DFT results

transition-state theory on CCSD(T)//PBE0-D3(BJ) run on gas-phase reaction Si(nPr)(OMe)3 + H2O → Si(nPr)(OH)(OMe)2 + MeOH (remark: not checked against measurements; the barrier from the reactants' complex may be much higher) finished: log10 of the pseudo-first-order rate coefficient (s⁻¹) at 200 °C under 100 Pa of the co-reactant = -10.4, log10 of the pseudo-first-order rate coefficient (s⁻¹) at 300 °C under 100 Pa of the co-reactant = -8.3, log10 of the pseudo-first-order rate coefficient (s⁻¹) at 400 °C under 100 Pa of the co-reactant = -6.8
transition-state theory on r2SCAN-D4//PBE0-D3(BJ) run on gas-phase reaction Ni(dmamp)2 + H2 → NiH(dmamp) + Hdmamp, dmamp: 1-dimethylamino-2-methyl-2-propoxo (remark: not checked against measurements; the saddle lies below the separated products; a ground state's spin is unsure; the program warned about an electronic state; the products need a change of spin; oxidative addition wasn't searched) finished: log10 of the pseudo-first-order rate coefficient (s⁻¹) at 200 °C under 100 Pa of the co-reactant = -9.3, log10 of the pseudo-first-order rate coefficient (s⁻¹) at 300 °C under 100 Pa of the co-reactant = -6.9, log10 of the pseudo-first-order rate coefficient (s⁻¹) at 400 °C under 100 Pa of the co-reactant = -5.3
transition-state theory on ωB97M(2)//PBE0-D3(BJ) run on gas-phase reaction SiH4 + H2S → SiH3(SH) + H2 (remark: not checked against measurements; the barrier from the reactants' complex may be much higher) finished: log10 of the pseudo-first-order rate coefficient (s⁻¹) at 200 °C under 100 Pa of the co-reactant = -19.8, log10 of the pseudo-first-order rate coefficient (s⁻¹) at 300 °C under 100 Pa of the co-reactant = -15.6, log10 of the pseudo-first-order rate coefficient (s⁻¹) at 400 °C under 100 Pa of the co-reactant = -12.6
transition-state theory on r2SCAN-D4//PBE0-D3(BJ) run on gas-phase reaction Ir(MeCp)(chd) + H2 → IrH(chd) + MeCpH, chd: 1,3-cyclohexadiene (remark: not checked against measurements; the saddle lies below the separated products; oxidative addition wasn't searched) finished: log10 of the pseudo-first-order rate coefficient (s⁻¹) at 200 °C under 100 Pa of the co-reactant = -15.2, log10 of the pseudo-first-order rate coefficient (s⁻¹) at 300 °C under 100 Pa of the co-reactant = -10.7, log10 of the pseudo-first-order rate coefficient (s⁻¹) at 400 °C under 100 Pa of the co-reactant = -7.5
transition-state theory on ωB97M(2)//PBE0-D3(BJ) run on gas-phase reaction Pt(dmap)2 + H2O → Pt(OH)(dmap) + Hdmap, dmap: 1-dimethylamino-2-propoxo (remark: not checked against measurements; the saddle lies below the separated products; the barrier from the reactants' complex may be much higher) finished: log10 of the pseudo-first-order rate coefficient (s⁻¹) at 200 °C under 100 Pa of the co-reactant = -11.6, log10 of the pseudo-first-order rate coefficient (s⁻¹) at 300 °C under 100 Pa of the co-reactant = -7.8, log10 of the pseudo-first-order rate coefficient (s⁻¹) at 400 °C under 100 Pa of the co-reactant = -5.2
transition-state theory on ωB97M(2)//PBE0-D3(BJ) run on gas-phase reaction Mo(acac)3 + H2 → MoH(acac)2 + Hacac, acac: acetylacetonato (remark: not checked against measurements; the saddle lies below the separated products; oxidative addition wasn't searched) finished: log10 of the pseudo-first-order rate coefficient (s⁻¹) at 200 °C under 100 Pa of the co-reactant = -11.2, log10 of the pseudo-first-order rate coefficient (s⁻¹) at 300 °C under 100 Pa of the co-reactant = -8.5, log10 of the pseudo-first-order rate coefficient (s⁻¹) at 400 °C under 100 Pa of the co-reactant = -6.6
transition-state theory on ωB97M-V//PBE0-D3(BJ) run on the gas-phase reaction SiF4 + H2S → SiF3(SH) + HF (remark: not checked against measurements; the barrier from the reactants' complex may be much higher) finished: log10 of the pseudo-first-order rate coefficient (s⁻¹) at 200 °C under 100 Pa of the co-reactant = -15.3, log10 of the pseudo-first-order rate coefficient (s⁻¹) at 300 °C under 100 Pa of the co-reactant = -12.1, log10 of the pseudo-first-order rate coefficient (s⁻¹) at 400 °C under 100 Pa of the co-reactant = -9.8
transition-state theory on ωB97M(2)//PBE0-D3(BJ) run on gas-phase reaction LaCp3 + HF → LaCp2F + CpH (remark: not checked against measurements; the saddle lies below the separated products; the reactants first form a complex; the barrier from the reactants' complex may be much higher) finished: log10 of the pseudo-first-order rate coefficient (s⁻¹) at 200 °C under 100 Pa of the co-reactant = 4.6, log10 of the pseudo-first-order rate coefficient (s⁻¹) at 300 °C under 100 Pa of the co-reactant = 4.4, log10 of the pseudo-first-order rate coefficient (s⁻¹) at 400 °C under 100 Pa of the co-reactant = 4.3
transition-state theory on PBE0-D3(BJ) run on gas-phase reaction Sn(OEt)4 + H2S → Sn(OEt)3(SH) + EtOH (remark: not checked against measurements; the barrier from the reactants' complex may be much higher) finished: log10 of the pseudo-first-order rate coefficient (s⁻¹) at 200 °C under 100 Pa of the co-reactant = 2.5, log10 of the pseudo-first-order rate coefficient (s⁻¹) at 300 °C under 100 Pa of the co-reactant = 2.5, log10 of the pseudo-first-order rate coefficient (s⁻¹) at 400 °C under 100 Pa of the co-reactant = 2.4
transition-state theory on CCSD(T)//PBE0-D3(BJ) run on gas-phase reaction Si2H6 + HF → SiH3F + SiH4 (remark: not checked against measurements; the barrier from the reactants' complex may be much higher) finished: log10 of the pseudo-first-order rate coefficient (s⁻¹) at 200 °C under 100 Pa of the co-reactant = -14.0, log10 of the pseudo-first-order rate coefficient (s⁻¹) at 300 °C under 100 Pa of the co-reactant = -11.0, log10 of the pseudo-first-order rate coefficient (s⁻¹) at 400 °C under 100 Pa of the co-reactant = -8.8
transition-state theory on ωB97M(2)//PBE0-D3(BJ) run on gas-phase reaction Si(OMe)4 + H2O → Si(OH)(OMe)3 + MeOH (remark: not checked against measurements; the barrier from the reactants' complex may be much higher) finished: log10 of the pseudo-first-order rate coefficient (s⁻¹) at 200 °C under 100 Pa of the co-reactant = -8.7, log10 of the pseudo-first-order rate coefficient (s⁻¹) at 300 °C under 100 Pa of the co-reactant = -6.8, log10 of the pseudo-first-order rate coefficient (s⁻¹) at 400 °C under 100 Pa of the co-reactant = -5.4